Simulation summary

Task: estimate the r²SCAN result for C-substituted AlSb (F-43m, Sb-site dopant fraction 6.25%, dopant concentration 1.1×10²¹ cm⁻³) (neutral dopants in a periodic supercell, lattice constants fixed at the undoped r2SCAN+rVV10 values, without SOC) (remark: not checked against measurements).
Answer: E_VBM − E_F 0.212 eV and depth of E_F below the CB edge 1.564 eV